DFT (PBEsol) predicts that Ti diffusion along the coincidence interface of Mo(110) with Si-terminated 3C-SiC(111) (matched at 6:5 surface cells, rotated by 19.5°, SiC strained by 2.3% and 0.2%) (remark: the same calculation in r2SCAN missed its lab check; an idealized interface) has an energy of the substitutional Ti above the most stable state of Ti there of 0.00 eV and an energy of the Ti interstitial or interstitialcy above the most stable state of Ti there of 1.99 eV.

RPBE gives interfacial diffusion of Ti at the Mo(110)/β-Si3N4(0001) coincidence interface (15:2 lattice match, 19.5° rotation, strains of 3.6% and 1.5% in Si3N4) (remark: the same calculation in r2SCAN missed its lab check; an idealized interface) an energy of the substitutional Ti above the most stable state of Ti there of 0.00 eV, an energy of the pair of substitutional Ti and a vacancy on Mo sites above the most stable state of Ti there of 0.64 eV and an energy of the Ti interstitial or interstitialcy above the most stable state of Ti there of 0.61 eV.

DFT (PBEsol) gives interfacial diffusion of Ti at the Ru(0001)/TiN(111) coincidence interface with N-terminated TiN (16:13 lattice match, 13.9° rotation, strains of 0.3% and 0.3% in TiN) (remark: the same calculation in r2SCAN missed its lab check; an idealized interface) an energy of the substitutional Ti above the most stable state of Ti there of 0.00 eV and an energy of the pair of substitutional Ti and a vacancy on Ru sites above the most stable state of Ti there of 1.30 eV.